Simulation summary

| Compound | System | Theory | Remark | one third of the trace of the optical dielectric tensor |
|---|---|---|---|---|
| monoclinic (P21/c) Hf0.5Zr0.5O2 with La on 3.12% of the cation sites, Al on 3.12% of the cation sites and compensating vacancies on 1.56% of the O sites | stress-free, one quasi-random Hf15Zr15LaAlO63 cell | PBEsol | not checked against measurements | 5.07 |
| (Y, P)-codoped t-HfO2 (P42/nmc) with dopants on 9.38% and 9.38% of cation sites, respectively | zero stress, one Hf26Y3P3O64 special quasirandom structure (SQS) | HSE06 | not checked against measurements; the tetragonal cell is distorted, and is tetragonal only on average; the cell is held, and may deform if free | 4.18 |